Computed values

1. KNa₂Pb₃Mg₃In₃Se₁₂ (No. 74): r2SCAN, of the electrons alone, at long wavelengths refractive index 3.438, n_max − n_min 0.314
2. Na₂CuTiO₄ (sodium copper titanium oxide) (No. 15): HSE06, on the structure from r2SCAN+U, of the electrons alone, at long wavelengths refractive index 1.972, n_max − n_min 0.408